a shorted capacitor of wurtzite Al0.67Sc0.33N (0001) between Ru(0001) electrodes, 8 cation planes thick, ordered alloy with zigzag chains of the rarer cation, hcp Ru strained to fit the film, abrupt single-domain model, with 2/3 N added for each outermost cation at its top interface, polarized toward the top interface, planes counted from the interface that the polarization points away from by r2SCAN+rVV10 (remark: not checked against measurements) -> density of states at the Fermi level in cation plane 1 0.025 per eV per cation, density of states at the Fermi level in cation plane 2 0.0026 per eV per cation, density of states at the Fermi level in cation plane 3 0.00032 per eV per cation, density of states at the Fermi level in cation plane 4 5.4e-05 per eV per cation, density of states at the Fermi level in cation plane 5 6.3e-05 per eV per cation, density of states at the Fermi level in cation plane 6 0.00033 per eV per cation
Br-adsorbed NiSi(010) (14.2 atoms/nm² on the bare surface, Pnma setting with b shortest), surface area of 1.13 nm² per cell by r2SCAN+rVV10 (remark: a rebuilt layer, which a real surface needn't reach; the starting surface has a lower form) -> number of broken back bonds in the cell 15
polar orthorhombic (Pca21) Hf₀.₅Zr₀.₅O₂ with Zn on 3.12% of the cation sites and compensating vacancies on 1.56% of the O sites, uniform switching through the tetragonal structure, (111) film, ε_biax = -2%, one quasirandom Zr₁₆Hf₁₅ZnO₆₃ cell by HSE06 on r2SCAN+rVV10 geometries (remark: the tetragonal structure is distorted) -> theoretical band gap (at the transition state) 5.44 eV
H₂SO₅ oxidation of the Si–H bond in Si(OSiH₃)₂(SiH₃)-H in water (cluster model of native oxide on Si), microsolvated by 3 additional waters, 1 M etchant with its components preassociated, oxidation via a stepwise route by r2SCAN-D4/SMD//B3LYP-D4 (remark: this method missed its lab check; the change with temperature is unreliable) -> log10 of the Eyring rate per bond in s⁻¹ (80 °C, 1 mol/L of preassociated etchant) -1.0, log10 of the Eyring rate per bond in s⁻¹ (130 °C, 1 mol/L of preassociated etchant) -0.5
RuAl(110), terrace coverage 1.0 Cl/nm², etch step *Ru + *Cl → RuCl(g) (the Ru is an adatom, and takes Cl from the terrace), surface area of 1.00 nm² per cell by r2SCAN+rVV10 (remark: not checked against measurements; r2SCAN+rVV10's magnetism here may be an artefact) -> activation barrier 0.31 eV
Q³ α-cristobalite SiO₂(101) surface (4.9 SiOH nm⁻²), band of the antisymmetric C-H stretch of CH3 bonded to C (4 modes per cell) at the reacting site after the step O-H* + Hf(MeCp)2Me(OMe) → O-Hf(MeCp)2Me* + MeOH, in-plane cell area of 1.6 nm² by r2SCAN+rVV10 (remark: the product may have lower forms) -> mean length of the stretching bonds 1.093 Å, Cartesian force constant between the bond's two atoms (along the bond) 29.9 eV/Å²
CO₂* → CO* + O* step on an Ir(111) surface pre-dosed with 3.9 CO per nm², in-plane cell area 1.03 nm² by rev-vdW-DF2 -> O-C distance in the transition state (breaking bond) 1.79 Å, magnitude of the transition state's imaginary frequency (rigid slab) 382 cm-1, net Bader charge on the adsorbate in the transition state -0.72 e, zero-point correction to the forward barrier -0.06 eV
beta-Ga₂O₃, defect pair of a beryllium-for-gallium substitution and a sulfur-for-oxygen substitution (BeGa–SO), charge 0, spin 1/2, on the Ga site with 4 O at a mean 1.84 Å and the O site with 3 Ga at a mean 1.91 Å, about Cs symmetry, nucleus: O with 3 Ga at 1.84 to 1.93 Å, 3.07 Å from the atom with the most spin, mean of 2 alike by HSE06 hybrid DFT (remark: this charge is never the stable one) -> principal ¹⁷O hyperfine value (smallest in size) -3.19 MHz, principal ¹⁷O hyperfine value (middle in size) -3.26 MHz, principal ¹⁷O hyperfine value (largest in size) -12.5 MHz, core-polarization part of the isotropic ¹⁷O hyperfine coupling 2.27 MHz
β-Si₃N₄, defect pair of a titanium-for-silicon substitution and a missing nitrogen atom (TiSi–VN), most stable configuration of each charge state by HSE06 hybrid DFT (remark: not checked against measurements) -> change in formation energy at a hydrostatic volume change of -1.5% (charge -1, Fermi level at the valence band top) 70 meV, change in formation energy at a hydrostatic volume change of +1.5% (charge -1, Fermi level at the valence band top) -82 meV, change in formation energy at -2% biaxial strain in the (001) plane (charge -1, Fermi level at the valence band top) 43 meV, change in formation energy at +2% biaxial strain in the (001) plane (charge -1, Fermi level at the valence band top) -214 meV, change in formation energy at -1% strain under uniaxial stress along [100] in the most favourable orientation (charge -1, Fermi level at the valence band top) -30 meV, change in formation energy at +1% strain under uniaxial stress along [100] in the most favourable orientation (charge -1, Fermi level at the valence band top) -105 meV
a-GeSe₂, one H2O molecule, diffusion bottleneck in a single cell, its center 2.38 Å from the closest atom of the guest-free glass, closest contact d(H–Se) = 2.55 Å by r2SCAN+rVV10 (remark: not checked against measurements; a learned potential made the glass) -> barrier to permeation (highest point of the easiest path through the glass, relative to the free gas) 0.04 eV, barrier to diffusion (highest point of the easiest path through the glass, relative to the lowest site) 0.60 eV, zero-point correction to the barrier to permeation 0.05 eV
non-crystalline In-Zn oxide of metal composition In:Zn = 1:5, O atom (bonded to 1 In and 3 Zn; 3.09 Å from the defect) at two interstitial H from a split H2 (charge 0; as one H on metal and a hydroxyl; the metals nearest to either H are Zn at 1.7 Å, Zn at 1.7 Å, Zn at 2.3 Å, Zn at 2.4 Å and Zn at 2.6 Å) by HSE06 on r2SCAN geometries (remark: such values missed their lab check; a learned potential made the glass) -> quadrupole coupling C_Q of ¹⁷O 4.62 MHz
cubic BAs (F-43m), lithium-for-boron substitution (LiB) by DD-RSH-CAM -> highest stable charge 1 e, lowest stable charge -2 e
perovskite-phase BaTiO₃ with La occupying 2 of the Ba sites and Sc occupying 2 of the Ti sites in 8 formula units, 1 SQS, σ = 0, Cm, apc ≤ bpc ≤ cpc, monodomain, 0 K, clamped lattice by r2SCAN+rVV10 with PBEsol's Born charges and ε∞ (remark: this method missed its lab check; the cell is polar, so this may be a frozen ferroelectric's response) -> permittivity between fields of ±1 MV/cm (along c) 75.1, polarization induced by 1 MV/cm (along c, in the stiffer sense) 4.80 μC/cm², energy density stored at 1 MV/cm (along c, in the stiffer sense) 2.31 J/cm³, polarization induced by 1 MV/cm (along c, in the softer sense) 8.33 μC/cm², energy density stored at 1 MV/cm (along c, in the softer sense) 4.94 J/cm³
clean diamond(001)-2×1 slab, neutral P atom on C's site, A = 1.01 nm² per surface cell by r2SCAN+rVV10 (remark: this method missed its lab check; a carrier lies partly on the slab's underside; includes a rearrangement of the surface; its electronic state is in doubt; the reference's carrier lies at the surface, so it depends on that one's depth) -> segregation energy from the ninth atomic layer to the top atomic layer (negative if favourable) -6.16 eV, segregation energy from the ninth atomic layer to the third atomic layer (under a dimer row) (negative if favourable) -1.72 eV
antipolar orthorhombic (Pbca) ZrO2 with Al on 6.25% of the cation sites and Cl on 3.12% of the anion sites, stress-free, one quasi-random Zr30Al2O62Cl2 cell by DFT (PBEsol) (remark: not checked against measurements) -> shortest edge of the pseudocubic cell 5.015 Å, middle edge of the pseudocubic cell 5.087 Å, longest edge of the pseudocubic cell 5.273 Å
MgO (Fm-3m), defect pair of a titanium-for-magnesium substitution and a missing magnesium atom (TiMg–VMg), charge -2, spin 1, about C2v symmetry, nucleus: Ti with 6 O at 2.09 to 2.21 Å, part of the defect and with the most spin by HSE06 hybrid DFT -> net spin on the atom (in its Voronoi cell) 1.678 electrons, net s spin on the atom (in its PAW sphere) 0.009 electrons, net p spin on the atom (in its PAW sphere) 0.011 electrons, net d spin on the atom (in its PAW sphere) 1.587 electrons
gaseous SrMe2, name: dimethylstrontium by binary-encounter-Bethe (BEB) theory on Hartree-Fock orbitals with an ωB97M-V threshold (remark: this method missed its lab check) -> peak total electron-impact ionization cross section 12.3 Å²
one additional N atom incorporated in an amorphous TiSi matrix, average over simulation cells, lowest-energy site half occupied, in equilibrium with N₂ treated as an ideal gas by r2SCAN meta-GGA (remark: not checked against measurements; a learned potential made the glass) -> log10 of the gas pressure in bar (25 °C) -67.4
TiC (Fm-3m), neutral missing titanium atom (VTi), element-rich limits at μi = μi(pure element) or where a vacancy formation energy reaches zero, other compounds neglected by optB86b-vdW on r2SCAN geometries (remark: not checked against measurements; the vacancy reconstructs) -> formation energy (Ti-rich) 5.20 eV, formation energy (C-rich) 4.34 eV
VN (P-6m2), osmium-for-nitrogen substitution (Os_{N}) by PBEsol on r2SCAN geometries (remark: not checked against measurements) -> solution energy (against bulk Os and N2) 11.36 eV
otherwise Cl-covered Ge(001) with a (2×1) reconstruction, reaction SiH3Cl(g) → SiH2Cl* + H* (dissociative adsorption) at the two atoms of one dimer (bare Ge and bare Ge), A = 2.56 nm² per surface cell by rev-vdW-DF2//r2SCAN+rVV10 (remark: r2SCAN+rVV10 missed its lab check on barriers) -> activation barrier (from the adsorbed state) 0.70 eV, transition-state energy (relative to the separated reactants) 0.18 eV, reverse barrier 1.53 eV
O interstitial at the SiO₂/Si₀.₇₅Ge₀.₂₅(001) interface (Si₀.₇₅Ge₀.₂₅ strained to Si), Si₀.₇₅Ge₀.₂₅ side of interface 1, 1.8 Å in, coordinated by 2 Si when charged 0 and by 2 Si when charged -2 by HSE06 hybrid DFT (remark: one site in one model; one charge is only metastable; its rebonding leaves an atom further out short of a bond; the defect moves or rebonds away from this site; its depth differs with its charge; this method missed its lab check) -> transition level above valence band of Si0.75Ge0.25 (0/-1) 3.79 eV, transition level below conduction band of Si0.75Ge0.25 (0/-1) -2.87 eV, transition level above valence band of amorphous SiO2 (0/-1) 7.57 eV, transition level below conduction band of amorphous SiO2 (0/-1) -0.10 eV
adsorbate-free W(110), C atom (bonded to H and 2 C, and to 2 W of the surface; one of 2 alike) of intact adsorbed aniline, at a coverage of 0.88/nm² by RPBE ΔSCF on r2SCAN+rVV10 geometries (remark: not checked against measurements) -> core-level C 1s binding-energy shift (relative to C bonded to H and 2 C in gaseous aniline, C-C 1.39 Å, the higher in binding energy of 2 such, after adding the adsorbate-free surface's work function) -0.69 eV
diamond cubic Si (Fd-3m), defect pair of a substitutional gold dopant and a substitutional gallium dopant (AuSi–GaSi), charge -1, spin 1/2, about Cs symmetry, nucleus: Si with 3 Si at 2.32 to 2.37 Å and 1 Au at 2.39 Å, with the most spin, mean of 2 alike by PBEsol on HSE06 geometries -> net spin on the atom (in its Voronoi cell) 0.148 electrons